DFT results

Calculations on MnAsO₂F₂ (space group C2/c, No. 15) with PBE+U yield a formation enthalpy of -2.2 eV atom⁻¹.
With DFT-PBEsol, we obtain for NiSiC (space group F4̄3m, No. 216) a formation enthalpy of 0.8 eV atom⁻¹.
With DFT-PBE, we obtain for Mg₂PbS₂Se (space group P3m1, No. 156) a formation enthalpy of -1.0 eV atom⁻¹.
In the lab, Ni3Sb (δ, Pmmn) shows a formation enthalpy of -75.3 kJ/mol, or -0.195 eV/atom. With SevenNet-l3i5 (machine-learned potential), we obtain for Ni₃Sb (space group Pm3̄m, No. 221) a formation enthalpy of -0.2 eV atom⁻¹.
With DFT-PBE, we obtain for FeSc₅Sb₃ (space group P6₃/mcm, No. 193) a formation enthalpy of -0.7 eV atom⁻¹.
Calculations on Cr₄MgS₆ (space group R3̄, No. 148) with PET-OMat-S (machine-learned potential) yield a formation enthalpy of -0.7 eV atom⁻¹.
Calculations on TiSiO4 (space group Cmmm) with AM05 yield a formation enthalpy of -2.9 eV atom⁻¹.
Calculations on a sheet of GeBiGaTe₄ with rev-vdW-DF2 yield a formation enthalpy of -0.1 eV atom⁻¹.